Computed values

Within LDA, a Sn_Al center (site 5 of 8) in trigonal ordered AlSe0.625S0.375 [No. 156] (1 out of 24) (remark: doubtful) is found to have a total spin moment m_s of the cell of 0.356 μB and a largest atomic spin magnetic moment of 0.066 μB. orthorhombic ordered CaSn0.5Ge0.5 (010) [No. 38] (film thickness 4.6 Å) was studied in r2SCAN, where its IP equals 2.87 eV. tetragonal Sr2HfSnO6 [No. 87] was studied in PBEsol, where its cell length a equals 5.698 angstrom, its unit-cell edge length c equals 8.220 angstrom, its density equals 7.072 g/cm³, its average nearest-neighbor distance ⟨d_NN⟩ equals 2.164 angstrom and its average distance from Sr to its 8 nearest neighbors equals 2.724 angstrom. A (001)-oriented film of Li4NH (thickness ~10 Å, Ag replacing the outermost Li atoms) was studied in PBEsol, where its electron affinity (EA) equals 3.67 eV. A two-dimensional structure of Bi2Te3 was studied in PBE, where its cell length a equals 4.419 angstrom and its geometric thickness (center to center of the outermost atoms) equals 7.569 angstrom. Within PBE, rhombohedral LaScH4 (11-20) [No. 166] (film thickness 5.5 Å) is found to have an E_surf of 0.79 J/m². Within r2SCAN, a (100)-oriented film of ordered Sn0.5Ge0.5 (thickness: approx. 11 Å) (remark: doubtful) is found to have a D(E) averaged from about 0.2 eV below to about 0.2 eV above E_F of 0.372 states/eV per atom. Within PBEsol, orthorhombic ordered Sn0.5Si0.5O2 [No. 20] is found to have a density of 3.592 g/cm³, an average nearest-neighbor distance ⟨d_NN⟩ of 1.688 angstrom, a cell length a of 7.209 angstrom, a cell parameter along the b axis of 7.233 angstrom, a unit-cell edge length c of 7.475 angstrom and an average distance from Sn to its 4 nearest neighbors of 1.945 angstrom.